First-principles data

Formula	Space group	Case	Method	Remark	Result
Zr2AlGe	P21/m	(012) surface	r2SCAN	on (012), with the saddle 0.26 eV below the gas	DFT-r2SCAN reaction barrier for H₂ dissociation starting from the free molecule and clean surface 0 eV
monoclinic Bi3 S6 Sb1	P2₁/m	-	r2SCAN+rVV10	-	donor level depth EC − ED (hydrogenic model) 1.8 meV; donor Bohr radius 75.1 Å; ε_static (point-charge screening) 57.2
stannite-type Cu₂CdSiTe₄	-	-	r2SCAN+rVV10	-	average volume per atom 27.6 A^3/atom
cubic strontium (Sr)	Fm3̄m	(331)-oriented surface	r2SCAN	-	surface energy σ 0.42 J/m²